First-principles data

orthorhombic lanthanum lutetium oxide by LDA (remark: doubtful: it includes the strain energy of another functional's geometry) → formation energy -3.8 eV/atom
MgScRhPd (F-43m) by BLYP (remark: doubtful: it includes the strain energy of another functional's geometry) → formation energy -0.9 eV/atom